{"compound": "amorphous SiO2 with 4.1 OH per nm²", "system": "reaction Ru(chd)(CO)3 → Ru(chd)(CO)2* + CO (Ru(chd)(CO)3 = tricarbonyl(1,3-cyclohexadiene)ruthenium) at a full inhibitor layer of (dimethylamino)trimethylsilane (bound by SiMe3(NMe2) + H* → SiC3H9* + C2H7N; 2.8 per nm²), 1.45 nm² cell", "method": "rev-vdW-DF2//r²SCAN+rVV10", "remark": "not checked against measurements; a product has no bond to the surface, and might desorb; one patch of a glass that a learned potential made; the slab has a lower form", "reaction energy from the separated reactants to the separated products [eV]": 1.67}
{"compound": "a-TiO2 slab with 4.1 surface OH per nm²", "system": "reaction [C4H11O3P]* + Ru(tmm)(CO)3 → [C4H11O3P]Ru(tmm)(CO)2* + CO (Ru(tmm)(CO)3 = tricarbonyl(trimethylenemethane)ruthenium) at a full inhibitor layer of butylphosphonic acid (bound by BuPO3H2 + OH* → PC4H10O3* + H2O; 3.4 per nm²), 1.46 nm² cell", "method": "r²SCAN+rVV10", "remark": "not checked against measurements; one patch of a glass that a learned potential made; the separated products may be too high", "reaction energy from the separated reactants to the separated products [eV]": 0.88}
{"compound": "the reaction SiH2OH* → SiHOH* + H* on Si-terminated Mo5Si3(110)", "method": "rev-vdW-DF2", "remark": "not checked against measurements", "reaction energy with each species adsorbed separately [eV]": -0.01}
{"compound": "reaction NH3* + F* → NH2* + HF* on the Co/Si-terminated CoSi(100) surface", "method": "r²SCAN+rVV10//rev-vdW-DF2", "remark": "not checked against measurements; the energy of spin polarization is rev-vdW-DF2's; the slab's lower magnetic state isn't used", "reaction energy with each species adsorbed separately [eV]": 1.21}
{"compound": "a-Ta2O5 slab with 4.7 surface OH per nm²", "system": "reaction O-H* + MoO2Cl2 → O-MoO2Cl* + HCl, 1.27 nm² cell", "method": "optB88-vdW//r²SCAN+rVV10", "remark": "not checked against measurements; one patch of a glass that a learned potential made; other bonds change too; the slab has a lower form", "ΔE, separated reactants → adsorbed products [eV]": -1.32, "reaction energy from the separated reactants to the separated products [eV]": -0.94, "E_des of the gaseous product [eV]": 0.38}
{"compound": "C2H6(ads) → C2H5(ads) + H(ads) on Ti5Si3(0001) with mixed Si/Ti termination", "method": "optB88-vdW//rev-vdW-DF2", "remark": "not checked against measurements; the program warned about an electronic state", "reaction energy with each species adsorbed separately [eV]": -1.80}
{"compound": "reaction Sc(acac)3* → Sc(acac)2* + acac* on Sc/Si-terminated ScSi(010) (axes c < a < b)", "system": "acac: acetylacetonate", "method": "RPBE//rev-vdW-DF2", "remark": "this method puts whole depositions too far uphill; the program warned about an electronic state", "reaction energy with each species adsorbed separately [eV]": -0.73}
{"compound": "elementary step SiClF3* → SiClF2* + F* over the silicon-terminated (021) facet of C49-phase TiSi2 (axis convention a < c < b)", "method": "RPBE//rev-vdW-DF2", "remark": "not checked against measurements", "reaction energy with each species adsorbed separately [eV]": -0.10}
{"compound": "p(2×2) asymmetric-dimer reconstruction of bare Si(100)", "system": "etch step (*Si)2(*SiBr)SiBr → the surface without it + SiBr2(g) (SiBr2 leaving, with its neighbour's Br; once the site has reacted with 1 Br2), 1.18 nm² cell", "method": "r²SCAN+rVV10", "remark": "not checked against measurements; for the first to leave a perfect terrace; it's only for a move to another site", "reaction energy with the adsorbed products as the final state [eV]": 2.70}
{"compound": "the reaction CH3C(CH2)CH3* → CH3C(CH2)CH2* + H* on Cu(111)", "method": "RPBE//rev-vdW-DF2", "remark": "not checked against measurements", "reaction energy with each species adsorbed separately [eV]": 0.78}
{"compound": "the reaction TaI5* + AlI3* → AlI4* + TaI4* on Al-terminated Al3Ta(110)", "method": "RPBE//rev-vdW-DF2", "remark": "this method puts whole depositions too far uphill; a bond is so stretched that an adsorbate may be little more than its pieces", "reaction energy with each species adsorbed separately [eV]": -0.39}
{"compound": "bare Ru(0001)", "system": "reaction SiH3(NiPr2) → SiH3* + NiPr2* (SiH3(NiPr2) = (diisopropylamino)silane), 1.01 nm² cell", "method": "optB88-vdW//r²SCAN+rVV10", "remark": "not checked against measurements", "ΔE, separated reactants → adsorbed products [eV]": -3.14}
{"compound": "SiClI2(ads) → SiI2(ads) + Cl(ads) on NiSi(111) with mixed Ni/Si termination", "method": "RPBE//rev-vdW-DF2", "remark": "not checked against measurements; the surface itself rearranges; a bond is so stretched that an adsorbate may be little more than its pieces", "reaction energy with each species adsorbed separately [eV]": -0.72}
{"compound": "the reaction Mo(NH)Br2* → MoBr2* + NH* on Mo/N-terminated β-Mo2N(001)", "method": "RPBE//rev-vdW-DF2", "remark": "this method puts whole depositions too far uphill", "reaction energy with each species adsorbed separately [eV]": -0.22}
{"compound": "amorphous Si3N4 with 4.3 NH2 and 4.3 NH per nm²", "system": "reaction [C2H3O2]* + Hf(MeCp)2Me2 → Me* + [C2H3O2]Hf(MeCp)2Me (Hf(MeCp)2Me2 = dimethylbis(methylcyclopentadienyl)hafnium) at a full inhibitor layer of acetic acid (bound by AcOH + NH2* → C2H3O2* + NH3; 4.3 per nm²), less one molecule per cell,, 1.16 nm² cell", "method": "r²SCAN+rVV10", "remark": "not checked against measurements; its edge-sharing tetrahedra may be unusually reactive; one patch of a glass that a learned potential made; the slab has a lower form", "ΔE, separated reactants → adsorbed products [eV]": -1.61, "reaction energy from the separated reactants to the separated products [eV]": -0.80}
{"compound": "organosilicate glass (SiCOH) with one methyl group to each Si (modelled as Si22C22O33H66)", "system": "reaction Si-CH3 + HCl → Si-Cl + CH4 of one molecule with one Si-CH3 bond, mean over 3 typical bonds", "method": "r²SCAN on r²SCAN+rVV10 geometries", "remark": "the same calculation in r2SCAN+rVV10 missed its lab check on reaction energies; the glass is a bond-switching model", "overall reaction energy from the separated molecule and glass to the reacted glass and gaseous by-product (negative if exothermic) [eV]": -1.12}
{"compound": "reaction CH2C(C)O* + O* → CHC(C)O* + OH* on the Mo(321) surface", "method": "rev-vdW-DF2", "remark": "not checked against measurements", "reaction energy with each species adsorbed separately [eV]": 0.31}
{"compound": "splitting of adsorbed HCHO into adsorbed CH2 and one oxygen adatom on Si-terminated CoSi2(111) with silicon predeposited at an areal density of 16.1 atoms/nm²", "system": "1.12 nm² cell", "method": "optB88-vdW//rev-vdW-DF2", "remark": "not checked against measurements", "reaction energy with each species adsorbed separately [eV]": 0.24}
{"compound": "reaction CH3CH2CHCH(a) → CH3CHCHCH(a) + H(a) on PtSi(011), Si termination, b < a < c axis convention", "method": "rev-vdW-DF2", "remark": "not checked against measurements", "reaction energy with each species adsorbed separately [eV]": -0.66}
{"compound": "CHC(ads) → CH(ads) + C(ads) on mixed-terminated (N/Ti) TiN(100)", "method": "RPBE//rev-vdW-DF2", "remark": "not checked against measurements", "reaction energy with each species adsorbed separately [eV]": 2.11}
{"compound": "CH3CH(CH3)NC(CH3)NC(CH2)CH3* ⟶ CH3C(CH2)NC(CH3)NC(CH3)CH3* + H* at the Ni-terminated (100) facet of δ-phase Ni2Si (lattice constants b < a < c)", "method": "RPBE//rev-vdW-DF2", "remark": "not checked against measurements", "reaction energy with each species adsorbed separately [eV]": 0.54}
{"compound": "the reaction AlF* + H* → Al* + HF* on Al/Co-terminated CoAl(110)", "method": "optB88-vdW//rev-vdW-DF2", "remark": "this method puts whole depositions too far uphill", "reaction energy with each species adsorbed separately [eV]": 2.72}
{"compound": "hydrogenated amorphous silicon carbonitride (a-SiCN:H, 21 at.% H, Si46N32C26H28 cell)", "system": "reaction Si-N + H2O → Si-OH + H-N of one molecule with one Si-N bond, at one 1.81 Å bond picked as typical, with the attacked Si bonded to 3 N and 1 C, and the leaving N to 3 Si at angles of 113° and 121° to the bond", "method": "r²SCAN+rVV10", "remark": "this method missed its lab check on reaction energies; the glass is a bond-switching model; other bonds change too; this glass's gap and easiest reactions may be those of defects", "ΔrE relative to the infinitely separated molecule and glass, negative if exoergic [eV]": 0.98}
{"compound": "clean GaP(110) surface", "system": "reaction As (adatom) + P (top layer) → As (top layer) + P (adatom) (an adatom's exchange into the top layer), 1.25 nm² cell", "method": "r²SCAN+rVV10", "remark": "not checked against measurements", "ΔE_rxn [eV]": 0.44}
{"compound": "surface reaction Al(N(CH3)2)2(acac)(ads) → Al(N(CH3)2)(acac)(ads) + N(CH3)2(ads) on Al/Rh-terminated RhAl(110)", "system": "acac: acetylacetonate", "method": "RPBE//rev-vdW-DF2", "remark": "this method puts whole depositions too far uphill", "reaction energy with each species adsorbed separately [eV]": -1.15}
{"compound": "F-doped silicon oxide (SiOF) with 7 at.% F (amorphous Si36F8O68 model)", "system": "reaction Si-F + H2O → Si-OH + HF of one molecule with one Si-F bond, lowest found in a search over such bonds", "method": "r²SCAN on r²SCAN+rVV10 geometries", "remark": "the same calculation in r2SCAN+rVV10 missed its lab check on reaction energies; the glass is a bond-switching model", "overall reaction energy from the separated molecule and glass to the reacted glass and gaseous by-product (negative if exothermic) [eV]": 0.29}
{"compound": "bare cobalt(0001)", "system": "reaction Ru(dmbd)(CO)3 → C9H9O3Ru* + H* (by C-H scission; Ru(dmbd)(CO)3 = tricarbonyl(2,3-dimethylbutadiene)ruthenium), 0.84 nm² cell", "method": "rev-vdW-DF2//r²SCAN+rVV10", "remark": "not checked against measurements", "ΔE, separated reactants → adsorbed products [eV]": -2.51}
{"compound": "the reaction Ru(OH)* + H* → Ru* + H2O* on Ru/Si-terminated CsCl-type RuSi(110)", "method": "RPBE//rev-vdW-DF2", "remark": "this method puts whole depositions too far uphill", "reaction energy with each species adsorbed separately [eV]": 0.55}
{"compound": "hydroxylated m-ZrO2(-111), bridging OH coverage 4.5 nm⁻²", "system": "reaction O-H* + MoO2Cl2 → O-MoO2Cl* + HCl at a full inhibitor layer of butanethiol (bound by BuSH + OH* → C4H9S* + H2O; 3.0 per nm²), less one molecule per cell,, 1.33 nm² cell", "method": "optB88-vdW//r²SCAN+rVV10", "remark": "not checked against measurements; the separated products may be too high", "reaction energy from the separated reactants to the separated products [eV]": -0.47}
{"compound": "zinc-blende ZnS(110), with one H2S for each top Zn, a third of them split into SH and H", "system": "etch step *Zn + *SH + HBr(g) → *Zn-Br + H2S(g) (HBr turning SH into H2S), 1.22 nm² cell", "method": "r²SCAN+rVV10", "remark": "not checked against measurements; the product is barely a minimum; the reference surface relaxed to a lower form", "energy of the adsorbed products relative to the separated reactants, before desorption [eV]": -0.13}
{"compound": "amorphous SiO2 (OH/Si = 1/6, modeled as Si36O75H6)", "system": "reaction Si-OH + NH3 → Si-NH2 + H2O of one molecule with one Si-OH bond, at one 1.61 Å bond picked for a low transition state, with the attacked Si bonded to 4 O, and the leaving O to 1 H and 1 Si at an angle of 131° to the bond", "method": "rev-vdW-DF2 on r²SCAN+rVV10 geometries", "remark": "the same calculation in r2SCAN+rVV10 missed its lab check on reaction energies; the glass is a bond-switching model", "overall reaction energy from the separated molecule and glass to the reacted glass and gaseous by-product (negative if exothermic) [eV]": 0.63}
{"compound": "disordered RuO2 layer on Ru(0001), with 3.8 OH per nm² (a model of ruthenium's native oxide)", "system": "reaction O-[C3H9Si]* + MoCl5 → O-MoCl4* + [C3H9Si]Cl at a full inhibitor layer of (dimethylamino)trimethylsilane (bound by SiMe3(NMe2) + H* → SiC3H9* + C2H7N; 2.5 per nm²), less one molecule per cell,, 1.57 nm² cell", "method": "r²SCAN+rVV10", "remark": "not checked against measurements; a surface atom is drawn up, over an unknown barrier; one patch of a glass that a learned potential made; other bonds change too", "reaction energy from the separated reactants to the separated products [eV]": -1.32}